Calculated properties

compound, symmetry, functional, result
VP2O7, Fdd2, r2SCAN+U, average phonon frequency of the V atoms 342 1/cm; average phonon frequency of the P atoms 651 1/cm; average phonon frequency of the O atoms 527 1/cm
rhombohedral Ca₂La₃Sb₃O₁₄, "R3̄m, No. 166", DFT (r2SCAN), average phonon frequency of the Ca atoms 222 1/cm; average phonon frequency of the La atoms 136 1/cm; average phonon frequency of the Sb atoms 237 1/cm; average phonon frequency of the O atoms 419 1/cm
hexagonal Zn₄InGaO₇, "P6₃/mmc, No. 194", DFT (r2SCAN), average phonon frequency of the Zn atoms 185 1/cm; average phonon frequency of the In atoms 176 1/cm; average phonon frequency of the Ga atoms 249 1/cm; average phonon frequency of the O atoms 452 1/cm
tetragonal SrNiSn₃, "I4mm, No. 107", DFT (r2SCAN), average phonon frequency of the Sr atoms 96 1/cm; average phonon frequency of the Ni atoms 172 1/cm; average phonon frequency of the Sn atoms 108 1/cm
NiAs-type CoSb, "P6₃/mmc, No. 194", DFT (r2SCAN), average phonon frequency of the Co atoms 191 1/cm; average phonon frequency of the Sb atoms 134 1/cm
Ca2In2S5, P-3m1, r2SCAN+rVV10, average phonon frequency of the Ca atoms 195 1/cm; average phonon frequency of the In atoms 123 1/cm; average phonon frequency of the S atoms 231 1/cm
monoclinic GeRuTe, "P2₁/c, No. 14", DFT (r2SCAN), average phonon frequency of the Ge atoms 179 1/cm; average phonon frequency of the Ru atoms 193 1/cm; average phonon frequency of the Te atoms 154 1/cm
cubic LaCo₃Cr₄O₁₂, "Im3̄, No. 204", r2SCAN+U, average phonon frequency of the La atoms 146 1/cm; average phonon frequency of the Co atoms 270 1/cm; average phonon frequency of the Cr atoms 324 1/cm; average phonon frequency of the O atoms 468 1/cm
AgZnNi2F8, C2/m, r2SCAN+U, average phonon frequency of the Ag atoms 157 1/cm; average phonon frequency of the Zn atoms 188 1/cm; average phonon frequency of the Ni atoms 227 1/cm; average phonon frequency of the F atoms 288 1/cm
tetragonal TaTe₄, "P4/ncc, No. 130", r2SCAN+rVV10, average phonon frequency of the Ta atoms 133 1/cm; average phonon frequency of the Te atoms 111 1/cm
tetragonal Mn₃Co₄Al, "I4/mmm, No. 139", DFT (r2SCAN), average phonon frequency of the Mn atoms 245 1/cm; average phonon frequency of the Co atoms 224 1/cm; average phonon frequency of the Al atoms 320 1/cm
orthorhombic MgMn₂V₂O₈, "Amm2, No. 38", r2SCAN+U, average phonon frequency of the Mg atoms 302 1/cm; average phonon frequency of the Mn atoms 182 1/cm; average phonon frequency of the V atoms 411 1/cm; average phonon frequency of the O atoms 428 1/cm
rhombohedral Sb₂TeSe₂, "R3m, No. 160", r2SCAN+rVV10, average phonon frequency of the Sb atoms 93 1/cm; average phonon frequency of the Te atoms 97 1/cm; average phonon frequency of the Se atoms 112 1/cm
Cs₂SnI₆ double perovskite, -, r2SCAN+rVV10, ⟨ωph⟩ 69 1/cm; Debye temperature from the mean phonon frequency 133 K; width of the widest forbidden frequency range between phonon bands 26 1/cm; zero-point energy correction 12.9 meV atom⁻¹; specific heat cv at 298 K 0.193 J/g·K
tetragonal Ba₂WS₅, "I4mm, No. 107", r2SCAN+rVV10, average phonon frequency of the Ba atoms 75 1/cm; average phonon frequency of the W atoms 138 1/cm; average phonon frequency of the S atoms 228 1/cm
hexagonal Li₃Sb, "P6₃/mmc, No. 194", DFT (r2SCAN), average phonon frequency of the Li atoms 282 1/cm; average phonon frequency of the Sb atoms 96 1/cm
hexagonal Ni₃Sn, -, DFT (r2SCAN), average phonon frequency of the Ni atoms 183 1/cm; average phonon frequency of the Sn atoms 152 1/cm
CuMnCr4S8, F-43m, DFT (r2SCAN), average phonon frequency of the Cu atoms 134 1/cm; average phonon frequency of the Mn atoms 186 1/cm; average phonon frequency of the Cr atoms 221 1/cm; average phonon frequency of the S atoms 266 1/cm
orthorhombic Sr₂MnHfS₅, "Cmc2₁, No. 36", DFT (r2SCAN), average phonon frequency of the Sr atoms 110 1/cm; average phonon frequency of the Mn atoms 165 1/cm; average phonon frequency of the Hf atoms 103 1/cm; average phonon frequency of the S atoms 232 1/cm
DyNiB4, I4/mmm, DFT (r2SCAN), average phonon frequency of the Dy atoms 118 1/cm; average phonon frequency of the Ni atoms 243 1/cm; average phonon frequency of the B atoms 631 1/cm
orthorhombic SrGa₂B₂O₇, "Cmcm, No. 63", DFT (r2SCAN), average phonon frequency of the Sr atoms 125 1/cm; average phonon frequency of the Ga atoms 249 1/cm; average phonon frequency of the B atoms 908 1/cm; average phonon frequency of the O atoms 508 1/cm
cubic Mn₂RuSi, "F4̄3m, No. 216", DFT (r2SCAN), average phonon frequency of the Mn atoms 217 1/cm; average phonon frequency of the Ru atoms 152 1/cm; average phonon frequency of the Si atoms 272 1/cm
monoclinic KPrPdO₃, "C2/m, No. 12", DFT (r2SCAN), average phonon frequency of the K atoms 136 1/cm; average phonon frequency of the Pr atoms 138 1/cm; average phonon frequency of the Pd atoms 192 1/cm; average phonon frequency of the O atoms 376 1/cm
monoclinic C₂H₃KS₃, "P2₁/c, No. 14", r2SCAN+rVV10, average phonon frequency of the K atoms 109 1/cm; average phonon frequency of the C atoms 669 1/cm; average phonon frequency of the H atoms 1594 1/cm; average phonon frequency of the S atoms 249 1/cm
tetragonal Nb₂Co₂AlBi, "I4̄2d, No. 122", DFT (r2SCAN), average phonon frequency of the Nb atoms 187 1/cm; average phonon frequency of the Co atoms 230 1/cm; average phonon frequency of the Al atoms 303 1/cm; average phonon frequency of the Bi atoms 123 1/cm
tetragonal CuInSnSe₄, "I4̄, No. 82", r2SCAN+rVV10, average phonon frequency of the Cu atoms 118 1/cm; average phonon frequency of the In atoms 124 1/cm; average phonon frequency of the Sn atoms 140 1/cm; average phonon frequency of the Se atoms 145 1/cm
Ca3Al2N4, Pnna, DFT (r2SCAN), average phonon frequency of the Ca atoms 208 1/cm; average phonon frequency of the Al atoms 438 1/cm; average phonon frequency of the N atoms 478 1/cm
monoclinic LaYIn₂Se₄, "P2/m, No. 10", r2SCAN+rVV10, average phonon frequency of the La atoms 111 1/cm; average phonon frequency of the Y atoms 136 1/cm; average phonon frequency of the In atoms 51 1/cm; average phonon frequency of the Se atoms 117 1/cm
Li2FeSiO4, Pmn21, r2SCAN+U, average phonon frequency of the Li atoms 437 1/cm; average phonon frequency of the Fe atoms 197 1/cm; average phonon frequency of the Si atoms 580 1/cm; average phonon frequency of the O atoms 487 1/cm
half-Heusler VCoSn, F-43m, DFT (r2SCAN), average phonon frequency of the V atoms 227 1/cm; average phonon frequency of the Co atoms 236 1/cm; average phonon frequency of the Sn atoms 160 1/cm
rhombohedral Sr₄PdO₆, "R3̄c, No. 167", DFT (r2SCAN), average phonon frequency of the Sr atoms 146 1/cm; average phonon frequency of the Pd atoms 253 1/cm; average phonon frequency of the O atoms 373 1/cm
La4Rh3, I-43d, DFT (r2SCAN), average phonon frequency of the La atoms 86 1/cm; average phonon frequency of the Rh atoms 70 1/cm